Computed values

gallium aluminum arsenide GaAlAs2 (No. 156), P3m1 order with 33% unlike pairs by r2SCAN+D3(BJ) → volume 23 Å³ per atom